DFT results

Ga2Mn4VTa [I4/mmm, tetragonal] / r²SCAN (remark: doubtful: the cell and its end members may not have kept one structure) / mixing energy relative to TaMn2Ga and VMn2Ga in the P4/mmm structure 6.167 meV per atom